{"compound": "β-Si3N4(0001) with 6.0 NH2 and 6.0 NH per nm²", "system": "band of the Mo-N stretch of N bonded to Mo and Si (mixed with the twist of NH2 bonded to two Si; Si-N stretch of N bonded to Mo and Si; one mode per cell) at the reacting site after the step N-H* + MoCl5 → N-MoCl4* + HCl, 1.5 nm² cell", "method": "r2SCAN+rVV10", "remark": "such values missed their lab check in r2SCAN+rVV10; other bonds also changed, which the equation doesn't show; the product may have lower forms", "harmonic vibrational frequency [1/cm]": 1091}
{"compound": "α-cristobalite SiO₂(101) with a single-silanol density of 4.9 nm⁻²", "system": "band of the Si-O stretch of O bonded to Si and Zr (one mode per cell) at the reacting site before the step Zr-O-H* + Hf(NMe2)4 → Zr-O-Hf(NMe2)3* + HNMe2 (earlier: ZrCl4 binds at O-H and loses Cl as HCl, then H2O replaces the grafted group's Cl with OH, releasing HCl (three times)), cell area 1.6 nm²", "method": "rev-vdW-DF2", "remark": "such values missed their lab check in r2SCAN+rVV10", "harmonic vibrational frequency [1/cm]": 1007}